Calculated properties

Within DFT-PBEsol, a single Zr adatom at a close-packed step of V(110) is found to have a shortest distance to an V atom at the bottom of the step of 2.50 angstrom, a Bader charge at the step's foot of 0.41 e and a size of the Hirshfeld local spin moment at the step foot of 0.00 μB.